Within Boltzmann equation in PET-MAD (on a structure that the potential relaxed and DFT didn't), Na₂LaYO₄ (I4̄m2) (temperature: 300) is found to have a mean lattice thermal conductivity at 300 K by the Boltzmann equation in a learned potential of 3.70 W/(m K), a lattice thermal conductivity in its best direction at 300 K by the Boltzmann equation in a learned potential of 4.10 W/(m K), a lattice thermal conductivity in its worst direction at 300 K by the Boltzmann equation in a learned potential of 2.80 W/(m K), a ratio of the best direction's lattice thermal conductivity to the worst's at 300 K by the Boltzmann equation in a learned potential of 1.46, a mean lattice thermal conductivity with one isotope of each element at 300 K by the Boltzmann equation in a learned potential of 3.70 W/(m K) and a mean width of the phonons, as a share of their frequency, at 300 K by the Boltzmann equation in a learned potential of 6.1 %.
Experimentally, Cs2HfCl6 (Fm-3m) has a density of 3.9 g/cm³ (single crystal). vacancy-ordered double perovskite caesium hafnium chloride was studied in r²SCAN+rVV10, where its density equals 4.00 g/cm³, its energy above competing phases equals -76 meV/atom and its cohesive energy equals 4.20 eV/atom.
LuBN (Cmcm) was studied in PBE, where its formation energy equals -1.23 eV per atom.
K3AuSO4 (P-43m) was studied in r²SCAN+rVV10, where its formation energy equals -1.46 eV per atom.
CsClF (I4/mmm) (window: 120 400) was studied in perturbation theory for the Raman spectrum (r²SCAN, on rev-vdW-DF2's modes), where its scattering efficiency of the strongest Raman line between 120 and 400 cm⁻¹ equals 823.1 10⁻⁹ per cm and steradian, its scattering efficiency of all the Raman lines between 120 and 400 cm⁻¹, longitudinal ones aside equals 1730.9 10⁻⁹ per cm and steradian and its share of the strongest Raman line between 120 and 400 cm⁻¹ in the area of all above 50 cm⁻¹, longitudinal ones aside equals 47 %.
ordered Hf₀.₅Ti₀.₅Os (P4/mmm) was studied in r2SCAN, where its formation energy equals -0.74 eV per atom.
Cd₂InAsTe (R3m) was studied in r²SCANh, where its volume equals 29.9 Å³ per atom.
Within r²SCAN+rVV10, Sc3AlN (Pm-3m) is found to have a density of 3.44 g/cm³, an energy above competing phases of -80 meV/atom, a cohesive energy of 5.46 eV/atom and a states at Fermi level of 0.48 per eV per atom.
Within r²SCAN+rVV10, Be₂AlF₇ (R3̄) is found to have a density of 2.43 g/cm³, an energy above competing phases of 16 meV/atom and a cohesive energy of 5.43 eV/atom.
Li₂MgGeS₄ (I4̄) (start: r²SCAN) was studied in G0W0@r²SCAN, where its least direct gap by G0W0 from r2SCAN equals 5.11 eV and its excess of the least direct gap over the band gap by G0W0 from r2SCAN equals 0.11 eV.
Within r2SCAN, CaMgZr2N4 (R3m) (remark: without LO-TO splitting) is found to have a highest zone-center phonon frequency of 747 cm⁻¹.
RbS₃ (C2) was studied in DD-r²SCANH with spin-orbit coupling, where its calculated band gap equals 3.32 eV.